low-density amorphous InGaZnO$_4$ (5.24 g/cm³), O atom (bonded to 1 In, 1 Ga and 1 Zn; 3.15 Å from the defect) at interstitial H (charge -1; as H on metal; nearest metals Ga at 1.6 Å, Zn at 1.8 Å, Ga at 3.0 Å, Zn at 3.2 Å and Ga at 3.3 Å) | HSE06 on r²SCAN geometries (remark: such values missed their lab check; a learned potential made the glass; usually not the lowest form at this charge) | electric quadrupole coupling constant C_Q of the O-17 nucleus -4.85 MHz